First-principles data

Nb2 W1(001) slab (#69), 13.7 Å thick layer | PBEsol | mean distance to the nearest neighbour 2.740 Å | distance between the film's outermost nuclei 11.30 Å | shortest distance between two atoms 2.722 Å